Simulation summary

We ran r2SCAN on HSE06 geometries on Ta at the Ga position in As1 Ga1 (charge 0, spin 1, about Td symmetry, nucleus: As with 4 Ga at 2.45 to 2.46 Å, 6.2 Å from the atom with the most spin, mean of 12 alike) and found that its eQV_zz/h at the ⁷⁵As nucleus is -1.84 MHz and its net unpaired spin inside the atomic Voronoi polyhedron is 0.004 electrons.
When the N-As pair (N_{O}–As_{Ge}) in rutile GeO2 (P42/mnm, No. 136) (charge +1, spin 1/2, about Cs symmetry, nucleus: As with 5 O at 1.81 to 1.86 Å and 1 N at 1.88 Å, part of the defect, 1.88 Å from the atom with the most spin) is calculated with r2SCAN on HSE06 geometries, the eQV_zz/h at the ⁷⁵As nucleus is -62.6 MHz and the net unpaired spin inside the atomic Voronoi polyhedron is -0.009 electrons.
When the Sc-As pair (Sc_{Si}–As_{Si}) in 4H-SiC (4H polytype, charge +1, spin 1/2, on the hexagonal site of Si and the quasi-cubic site of Si, about Cs symmetry, nucleus: As with 4 C at 1.88 to 1.94 Å, part of the defect, 5.11 Å from the atom with the most spin) is calculated with r2SCAN on HSE06 geometries, the eQV_zz/h at the ⁷⁵As nucleus is -19.7 MHz and the net unpaired spin inside the atomic Voronoi polyhedron is 0.000 electrons.